Simulation summary

hexagonal LaMg6In4 (P-6m2) was studied in DFT (r2SCAN), where its number of electrons in occupied 5p states per In atom equals 3.3 and its indium 5p band centre (filled states only, Fermi level at zero) equals -2.33 eV.

orthorhombic Ba9La3Mg5Nb7O36 (Pmm2) was studied in DFT (r2SCAN), where its number of electrons in occupied 5p states per Ba atom equals 5.9, its occupied Ba 5p band center relative to the valence band maximum equals -10.35 eV, its number of electrons in occupied 5d states per La atom equals 1.1, its occupied La 5d band center relative to the valence band maximum equals -2.42 eV, its number of electrons in occupied 4f states per La atom equals 0.2 and its occupied La 4f band center relative to the valence band maximum equals -1.51 eV.

Within DFT (r2SCAN), trigonal Sc3NbSn2C2 (P3m1) is found to have a number of electrons in occupied 5p states per Sn atom of 2.8, a tin 5p band centre (filled states only, Fermi level at zero) of -2.87 eV, a number of electrons in occupied 2p states per C atom of 3.4 and a carbon 2p band centre (filled states only, Fermi level at zero) of -2.87 eV.

Within r2SCAN+U, Li2MgFeF6 (P1) is found to have a number of electrons in occupied 3d states per Fe atom of 6.1, an occupied Fe 3d band center relative to the valence band maximum of -3.32 eV, a number of electrons in occupied 2p states per F atom of 5.8 and an occupied F 2p band center relative to the valence band maximum of -5.21 eV.

Within DFT (r2SCAN), hexagonal Mn2Ge (P63/mmc) is found to have a number of electrons in occupied 3d states per Mn atom of 5.7, a manganese 3d band centre (filled states only, Fermi level at zero) of -2.98 eV, a number of electrons in occupied 4s states per Ge atom of 1.5, a germanium 4s band centre (filled states only, Fermi level at zero) of -9.65 eV, a number of electrons in occupied 4p states per Ge atom of 3.5 and a germanium 4p band centre (filled states only, Fermi level at zero) of -3.98 eV.

trigonal CsNb6S8 (P-3) was studied in DFT (r2SCAN), where its number of electrons in occupied 5p states per Cs atom equals 5.9, its cesium 5p band centre (filled states only, Fermi level at zero) equals -9.74 eV, its number of electrons in occupied 4d states per Nb atom equals 4.2, its niobium 4d band centre (filled states only, Fermi level at zero) equals -3.05 eV, its number of electrons in occupied 3p states per S atom equals 4.5 and its sulfur 3p band centre (filled states only, Fermi level at zero) equals -4.60 eV.

monoclinic Y4MnSe7 (Cm) was studied in r2SCAN+rVV10, where its number of electrons in occupied 4d states per Y atom equals 1.8, its number of electrons in occupied 3d states per Mn atom equals 5.3, its occupied Mn 3d band center relative to the valence band maximum equals -2.78 eV, its number of electrons in occupied 4p states per Se atom equals 4.8 and its occupied Se 4p band center relative to the valence band maximum equals -2.43 eV.

cubic Ba2RhZrO6 (Fm-3m) was studied in DFT (r2SCAN), where its number of electrons in occupied 5p states per Ba atom equals 5.9, its barium 5p band centre (filled states only, Fermi level at zero) equals -11.32 eV, its number of electrons in occupied 4d states per Rh atom equals 7.0, its rhodium 4d band centre (filled states only, Fermi level at zero) equals -3.38 eV, its number of electrons in occupied 4d states per Zr atom equals 2.0 and its zirconium 4d band centre (filled states only, Fermi level at zero) equals -3.94 eV.

Within r2SCAN+U, monoclinic Ti2O2F3 (Cc) is found to have a number of electrons in occupied 3d states per Ti atom of 1.9, an occupied Ti 3d band center relative to the valence band maximum of -4.72 eV, a number of electrons in occupied 2p states per O atom of 4.9, an occupied O 2p band center relative to the valence band maximum of -4.71 eV, a number of electrons in occupied 2p states per F atom of 5.6 and an occupied F 2p band center relative to the valence band maximum of -5.86 eV.

Within r2SCAN+rVV10, monoclinic C18H12CoN2S2 (P21/c) is found to have a number of electrons in occupied 2p states per N atom of 3.3, an occupied N 2p band center relative to the valence band maximum of -5.71 eV, a number of electrons in occupied 1s states per H atom of 0.6, an occupied H 1s band center relative to the valence band maximum of -7.12 eV, a number of electrons in occupied 3d states per Co atom of 7.4 and an occupied Co 3d band center relative to the valence band maximum of -2.39 eV.

Within r2SCAN+rVV10, TlY2CuTe4 (Cmcm) is found to have a number of electrons in occupied 5s states per Te atom of 1.7, an occupied Te 5s band center relative to the valence band maximum of -11.04 eV, a number of electrons in occupied 5p states per Te atom of 4.6 and an occupied Te 5p band center relative to the valence band maximum of -2.55 eV.

Within DFT (r2SCAN), Pd8PtIn2 (C2/m) is found to have a number of electrons in occupied 5p states per In atom of 1.9 and an indium 5p band centre (filled states only, Fermi level at zero) of -3.74 eV.

rhombohedral La2TiCo16 (R3m) was studied in DFT (r2SCAN), where its number of electrons in occupied 3d states per Co atom equals 7.7 and its cobalt 3d band centre (filled states only, Fermi level at zero) equals -2.75 eV.

Zr6AsSe2 (Pnnm) was studied in DFT (r2SCAN), where its number of electrons in occupied 4p states per Se atom equals 4.4 and its selenium 4p band centre (filled states only, Fermi level at zero) equals -5.39 eV.

orthorhombic Y4BCl6 (Pbam) was studied in r2SCAN+rVV10, where its number of electrons in occupied 4d states per Y atom equals 1.7, its yttrium 4d band centre (filled states only, Fermi level at zero) equals -3.53 eV, its number of electrons in occupied 2p states per B atom equals 2.7, its boron 2p band centre (filled states only, Fermi level at zero) equals -1.47 eV, its number of electrons in occupied 3p states per Cl atom equals 5.4 and its chlorine 3p band centre (filled states only, Fermi level at zero) equals -5.85 eV.

C26H31NO4 (P1) was studied in r2SCAN+rVV10, where its number of electrons in occupied 2p states per C atom equals 2.8, its occupied C 2p band center relative to the valence band maximum equals -5.11 eV, its number of electrons in occupied 1s states per H atom equals 0.7, its occupied H 1s band center relative to the valence band maximum equals -5.51 eV, its number of electrons in occupied 2p states per O atom equals 4.3 and its occupied O 2p band center relative to the valence band maximum equals -4.42 eV.

Within DFT (r2SCAN), rhombohedral Sc4RhPd2In (R-3m) is found to have a number of electrons in occupied 3d states per Sc atom of 1.7, a scandium 3d band centre (filled states only, Fermi level at zero) of -2.23 eV, a number of electrons in occupied 4d states per Rh atom of 8.4, a rhodium 4d band centre (filled states only, Fermi level at zero) of -2.77 eV, a number of electrons in occupied 4d states per Pd atom of 9.3 and a palladium 4d band centre (filled states only, Fermi level at zero) of -3.47 eV.

Within DFT (r2SCAN), monoclinic Zr2FeGe (P21/m) is found to have a number of electrons in occupied 4p states per Ge atom of 3.2 and a germanium 4p band centre (filled states only, Fermi level at zero) of -3.01 eV.

hexagonal TiVCAs (P-6m2) was studied in DFT (r2SCAN), where its number of electrons in occupied 3d states per Ti atom equals 2.9, its titanium 3d band centre (filled states only, Fermi level at zero) equals -2.77 eV, its number of electrons in occupied 3d states per V atom equals 3.9, its vanadium 3d band centre (filled states only, Fermi level at zero) equals -2.63 eV, its number of electrons in occupied 2p states per C atom equals 3.4 and its carbon 2p band centre (filled states only, Fermi level at zero) equals -3.88 eV.

triclinic Sr2NiIrO6 (P1) was studied in r2SCAN+U, where its number of electrons in occupied 3d states per Ni atom equals 8.1, its occupied Ni 3d band center relative to the valence band maximum equals -3.17 eV, its number of electrons in occupied 5d states per Ir atom equals 6.0, its occupied Ir 5d band center relative to the valence band maximum equals -5.08 eV, its number of electrons in occupied 2p states per O atom equals 5.1 and its occupied O 2p band center relative to the valence band maximum equals -2.83 eV.

Within DFT (r2SCAN), tetragonal Pd5AuP (P4/mmm) is found to have a number of electrons in occupied 4d states per Pd atom of 9.3, a palladium 4d band centre (filled states only, Fermi level at zero) of -2.89 eV, a number of electrons in occupied 5d states per Au atom of 9.7, a gold 5d band centre (filled states only, Fermi level at zero) of -4.20 eV, a number of electrons in occupied 3p states per P atom of 3.3 and a phosphorus 3p band centre (filled states only, Fermi level at zero) of -5.76 eV.

monoclinic TlPaI6 (C2/m) was studied in r2SCAN+rVV10, where its number of electrons in occupied 6s states per Tl atom equals 2.0, its occupied Tl 6s band center relative to the valence band maximum equals -3.88 eV, its number of electrons in occupied 6p states per Tl atom equals 1.0, its number of electrons in occupied 6d states per Pa atom equals 2.8, its number of electrons in occupied 5f states per Pa atom equals 1.7 and its occupied Pa 5f band center relative to the valence band maximum equals -0.98 eV.

Within DFT (r2SCAN), orthorhombic Y2Ni4In3 (Cmce) is found to have a number of electrons in occupied 5p states per In atom of 2.4 and an indium 5p band centre (filled states only, Fermi level at zero) of -3.01 eV.

Within DFT (r2SCAN), monoclinic KBe2ScF8 (C2/m) is found to have a number of electrons in occupied 3p states per K atom of 6.0, an occupied K 3p band center relative to the valence band maximum of -9.15 eV, a number of electrons in occupied 3d states per Sc atom of 1.0, an occupied Sc 3d band center relative to the valence band maximum of -3.23 eV, a number of electrons in occupied 2p states per F atom of 5.6 and an occupied F 2p band center relative to the valence band maximum of -2.04 eV.

Within r2SCAN+rVV10, ThNBr (P4/nmm) is found to have a number of electrons in occupied 4p states per Br atom of 5.3 and an occupied Br 4p band center relative to the valence band maximum of -2.88 eV.

hexagonal La7Pt3 (P63mc) was studied in DFT (r2SCAN), where its number of electrons in occupied 5d states per La atom equals 2.2, its lanthanum 5d band centre (filled states only, Fermi level at zero) equals -1.62 eV, its number of electrons in occupied 4f states per La atom equals 0.1, its lanthanum 4f band centre (filled states only, Fermi level at zero) equals -1.90 eV, its number of electrons in occupied 5d states per Pt atom equals 8.8 and its platinum 5d band centre (filled states only, Fermi level at zero) equals -3.64 eV.

Within DFT (r2SCAN), trigonal Rb3TlOs2O8 (P-3m1) is found to have a number of electrons in occupied 4p states per Rb atom of 6.0, an occupied Rb 4p band center relative to the valence band maximum of -11.35 eV, a number of electrons in occupied 6s states per Tl atom of 1.8, an occupied Tl 6s band center relative to the valence band maximum of -4.47 eV, a number of electrons in occupied 6p states per Tl atom of 0.6 and an occupied Tl 6p band center relative to the valence band maximum of -5.60 eV.

tetragonal MgMnInO4 (P4122) was studied in r2SCAN+U, where its number of electrons in occupied 3d states per Mn atom equals 4.9, its occupied Mn 3d band center relative to the valence band maximum equals -3.87 eV, its number of electrons in occupied 5s states per In atom equals 0.5, its occupied In 5s band center relative to the valence band maximum equals -6.03 eV, its number of electrons in occupied 5p states per In atom equals 0.8 and its occupied In 5p band center relative to the valence band maximum equals -4.41 eV.

Within DFT (r2SCAN), orthorhombic Ba2B5O9Cl (Pnn2) is found to have a number of electrons in occupied 3p states per Cl atom of 5.8 and an occupied Cl 3p band center relative to the valence band maximum of -1.41 eV.

Within DFT (r2SCAN), tetragonal Y2Zn3Ga4Al (P-4m2) is found to have a number of electrons in occupied 4p states per Ga atom of 2.8, a gallium 4p band centre (filled states only, Fermi level at zero) of -3.50 eV, a number of electrons in occupied 3p states per Al atom of 2.3 and an aluminum 3p band centre (filled states only, Fermi level at zero) of -4.40 eV.

Within DFT (r2SCAN), Na3Y2ScS6 (C2/m) is found to have a number of electrons in occupied 4d states per Y atom of 1.8, a number of electrons in occupied 3d states per Sc atom of 1.5, a number of electrons in occupied 3p states per S atom of 4.9 and an occupied S 3p band center relative to the valence band maximum of -1.64 eV.

monoclinic KCrP2Se4S3 (C2) was studied in r2SCAN+rVV10, where its number of electrons in occupied 3p states per K atom equals 6.0, its occupied K 3p band center relative to the valence band maximum equals -13.39 eV, its number of electrons in occupied 3d states per Cr atom equals 4.7, its occupied Cr 3d band center relative to the valence band maximum equals -1.76 eV, its number of electrons in occupied 3p states per P atom equals 2.9 and its number of electrons in occupied 4p states per Se atom equals 4.5.